Q: What does DFT (r2SCAN) give for InAl2BP4 (space group P3m1) (remark: without LO-TO splitting)?
A: The top zone-centre optical mode is 695 cm⁻¹.

Task: estimate the SevenNet-0 (machine-learned potential) result for Al2AsSb (space group R3m) (+2% uniaxial strain along [11-20]) (remark: without LO-TO splitting).
Answer: top zone-centre optical mode 311 cm⁻¹